DFT results

Calculations on ZnCd4SSeTe3 (Cm) with r2SCAN meta-GGA yield an average of the 4 shortest interatomic distances from the Cd site of 2.757 Å.
Calculations on the cadmium beryllium selenide CdBeSe2 (Cm) with r2SCAN meta-GGA yield an average of the 4 shortest interatomic distances from the Cd site of 2.635 Å.
Calculations on MgCd3S2Te2 (Pm) with r2SCAN meta-GGA yield an average of the 4 shortest interatomic distances from the Cd site of 2.682 Å.
Calculations on Cu2CdSiS4 (Pc) with HSE06 hybrid DFT yield an average of the 4 shortest interatomic distances from the Cd site of 2.531 Å.
Calculations on the cadmium zinc telluride CdZn3Te4 (Pm) with r2SCAN meta-GGA yield an average of the 4 shortest interatomic distances from the Cd site of 2.802 Å.